First-principles data

Within r²SCAN+rVV10 with HSE06 band edges, antimony-site tin in ordered Sb2Se0.75S2.25 (space group P-1) (Wyckoff 2i, at 0.14 0.82 0.53 in direct coordinates) is found to have a spectral width of the emission at T = 300 K (e⁻ capture, initial q = 0) of 0.36 eV.
Within DD-RSH-CAM, a sulfur antisite on the zinc site in zinc blende ZnS is found to have a free-to-bound emission linewidth at 300 K (hole capture in charge state -1) of 0.65 eV.
Hafnium-site niobium in HfS2 (space group R-3m) was studied in r²SCAN+rVV10 with HSE06 band edges, where its free-to-bound emission linewidth at 300 K (hole capture in charge state 0) equals 0.31 eV.
Within r²SCAN with HSE06 band edges, Eu on In's site in In3GaP4 (space group P-43m) is found to have a free-to-bound emission linewidth at 300 K (hole capture in charge state -1) of 0.27 eV.